CSi7 (#38), arsenic substituting for carbon (AsC), 1 in every 4 substituted by PBE (remark: doubtful: it includes the strain energy of another functional's geometry) => substitution energy E_sub -1.8 eV
MoSeTe (#186), antimony substituting for tellurium (SbTe), 1 in every 8 substituted by MACE-MPA-0 (machine-learned potential) (remark: doubtful: it includes the strain energy of another functional's geometry) => substitution energy E_sub 0.9 eV
GeTiO4 (#113), scandium substituting for titanium (ScTi), 1 in every 4 substituted by r2SCAN => substitution energy E_sub 1.5 eV
MoWTa2P4 (#38), tellurium substituting for phosphorus (TeP) (next to 1 Mo, 4 Ta and 1 W), 1 in every 12 substituted by PBEsol => substitution energy E_sub 3.1 eV